Calculated properties

Task: estimate the r2SCAN result for Sc2HfIn (P4/mmm).
Answer: ΔHf -0.28 eV per atom